Simulation summary

## Ti8C3N4 (R-3m)
DFT-PBEsol results
magnetic moment per atom: 0.00 μB/atom

## V3AgCeCa3O13 (P-1)
r2SCAN+U results
magnetic moment per atom: 0.00 μB/atom

## MgZn3AlAsS4 (P1)
DFT (r2SCAN) results
magnetic moment per atom: 0.00 μB/atom

## CdBa2As2 (Pnma)
DFT (r2SCAN) results
magnetic moment per atom: 0.00 μB/atom

## Ti3Au2N2 (R-3m)
DFT (r2SCAN) results
magnetic moment per atom: 0.00 μB/atom

## Ho3AcO12H12 (Cm)
DFT (r2SCAN) results
remark: 4f moments left out
magnetic moment per atom: 0.00 μB/atom

## Mg2Sc (P4/nmm)
DFT (r2SCAN) results
remark: the magnetic order is undecided
magnetic moment per atom: 0.14 μB/atom

## NdSI (Pca21)
r2SCAN+rVV10 results
remark: 4f moments left out
magnetic moment per atom: 0.00 μB/atom